| formula | symmetry | case | observed | theory | remark | result |
|---|---|---|---|---|---|---|
| tetragonal Hf4NbC5 | I4/m, #87 | - | - | LDA | - | D(E) averaged from about 0.4 eV below to about 0.4 eV above EF 0.218 states/eV per atom |
| cubic Ba2CdTeO6 | Fm-3m, #225 | (110) surface, slab thickness = 5.9 Å | - | HSE06 | - | E_vac − E_VBM 6.48 eV |
| monoclinic In3GaAl2N6 | C2, #5 | - | - | r2SCAN+D3(BJ) | - | me* 0.16 mₑ |
| tetragonal Fe3Co4Ge | P4/mmm, #123 | - | - | r2SCAN | - | a-axis length 4.029 Å; c 5.699 Å |
| triclinic PdSe6I2 | P-1, #2 | - | - | EV93 | doubtful | orientationally averaged effective hole mass (harmonic average) 1.272 mₑ |
| orthorhombic Sr2AgGa | Amm2, #38 | (010) surface, slab thickness = 6.8 Å | - | PBEsol | - | D(E) averaged from about 0.2 eV below to about 0.2 eV above EF 0.858 states/eV per atom |
| CaPtGe | P21/c | - | - | PET-OMAD-S (machine-learned potential) | - | lowest zone-center optical phonon frequency (negative if imaginary) 42.56 cm⁻¹ |
| triclinic Ni2Cu13 | P-1, #2 | neutral Cu antisite on the Ni site (CuNi), 30-atom supercell, Cu-rich conditions | - | MS-PBEl | doubtful: it includes the strain energy of another functional's geometry | energy of formation -0.01 eV |
| V5Al4 | I4/mmm | (110) surface, 6.1 Å film | - | PBEsol | - | workfunction 4.62 eV |
| β-Ti3Au | - | - | - | PBEsol+SOC | - | D(E) averaged from about 0.4 eV below to about 0.4 eV above EF 1.071 states/eV per atom |
| Mg3Cd3S4Te2 | Cm | - | - | HSE06 | - | theoretical largest energy gap near the Fermi level 1.666 eV; theoretical gap between the highest occupied and lowest unoccupied levels 1.666 eV |
| Zr3AlC2 MAX phase | P63/mmc | Ta substituting for Zr (3-fold site), 1 in 24 | - | HSE06 | - | energy of substitution 0.16 eV |
| monoclinic GaS | C2/m, #12 | - | GaS (P63/mmc): bulk modulus = 37 GPa | MACE-MPA-0+D3(BJ) (machine-learned potential) | - | bulk modulus K 37 GPa |
| tetragonal La4AgAl | P4/mmm, #123 | - | - | r2SCAN | - | a-axis length 3.915 Å; c 11.87 Å; D_calc 6.303 g/cm³; mean NN distance 3.280 Å; minimum nearest-neighbour distance 3.265 Å |
| rhombohedral ordered K2.5Li0.5Sb0.5As0.5 | R3m, #160 | - | - | WC | doubtful | orientationally averaged effective hole mass (harmonic average) 1.272 mₑ |
| La2Y2PtCu3 | Pmm2 | - | - | r2SCAN | - | theoretical energy band gap 0.00 eV |
| cubic MgAuIn | F-43m, #216 | - | - | r2SCAN | - | D(E) averaged from about 0.2 eV below to about 0.2 eV above EF 0.379 states/eV per atom; ⟨vF⟩ 11.13 10⁵ m/s |
| tetragonal LaCu2GaGe | I4mm, #107 | neutral Cu monovacancy (VCu), 25-atom supercell, referenced to the pure elements | - | PBEsol | - | energy of formation 1.04 eV |
| SnAu2F8 | - | Hg at the Au position (HgAu) in a sheet, sublattice concentration 1/6 | - | r2SCAN | - | electron affinity (EA) 7.82 eV |
| monoclinic Cr2AsPS8 | Cm, #8 | - | - | optB88-vdW | doubtful: it includes the strain energy of another functional's geometry | ΔH_mix relative to CrPS4 (C2/m) and CrAsS4 (C2/m) 3.896 meV atom⁻¹ |
| monoclinic Sc6Sb5Se | C2/m, #12 | (010) surface, slab thickness = 6.1 Å | - | r2SCAN+D3(BJ)-ATM | - | D(E) averaged from about 0.2 eV below to about 0.2 eV above EF 0.556 states/eV per atom |
| monoclinic ordered W0.25Mo0.75P1.5Sb0.25As0.25 | Cm, #8 | - | - | r2SCAN | - | bulk modulus K 169 GPa |
| trigonal AuCu7Sn8 | P-3m1, #164 | neutral Sn monovacancy (VSn) (site 3 of 4), 48-atom supercell, referenced to the pure elements | - | r2SCAN | - | energy of formation 1.54 eV |
| trigonal Pt2AgSe3 | P-3m1, #164 | - | - | TPSS | doubtful: it includes the strain energy of another functional's geometry | formation enthalpy -0.23 eV atom⁻¹ |
| double perovskite LiLa2RuO6 | - | neutral interstitial H atom (H_i), 40-site supercell | - | HISS | not the ground state; doubtful | theoretical largest energy gap near the Fermi level 1.998 eV |
| Mo4S5Se2Te | - | neutral Mo vacancy (next to 5 S and 1 Te) in a sheet, 36-atom cell | - | SOGGA | doubtful | workfunction 4.98 eV |
| tetragonal In2AlTe4 | I-42m, #121 | (101) surface, slab thickness = 17.0 Å | - | LDA | - | workfunction 5.03 eV |
| rhombohedral MgPdF6 | R-3, #148 | (10-10) surface, slab thickness = 4.3 Å | - | r2SCAN | - | mean NN distance 1.897 Å; slab thickness between the outermost nuclei 5.366 Å; minimum nearest-neighbour distance 1.836 Å |
| hexagonal Ti4ZnN3 | P63/mmc, #194 | C at the N position (CN) (site 2 of 2), 5.56% C doping | - | N12 | - | D(E) averaged from about 0.4 eV below to about 0.4 eV above EF 0.498 states/eV per atom |
| cubic CaCu3Ir4O12 | Im-3, #204 | Fe at the Cu position (FeCu), sublattice concentration 1/6 | - | PBEsol | - | near-EF spin polarization -7.92 %; total magnetization of the cell 2.149 μB; largest atomic spin magnetic moment 2.279 μB |
| monoclinic ordered HgSe0.5Te0.5 | Cm, #8 | - | - | r2SCAN | - | a-axis length 7.815 Å; lattice constant b 13.54 Å; c 29.58 Å |
| W2TiSi2C5 | P3m1 | - | - | r2SCAN+SOC | - | D(E) averaged from about 0.4 eV below to about 0.4 eV above EF 0.388 states/eV per atom |